Q: What does r²SCAN+rVV10 give for Pd₃Ca₂ in Cmce?
A: The formation energy is -0.66 eV/atom.

Task: estimate the r²SCAN result for a (100) film of LaCoPO (about 10 Å thick, with Y for the outermost La).
Answer: work function 4.13 eV

Q: What does PET-MAD-S 1.6 (machine-learned potential) give for Al₆Cu₂Ru in P-3m1?
A: The lowest zone-centre optic mode frequency (negative when imaginary) is 91.05 1/cm.

Task: estimate the AM05 result for Ti3WAl2C2 in P3m1.
Answer: density of states within about 0.4 eV of the Fermi energy 0.389 states/eV per atom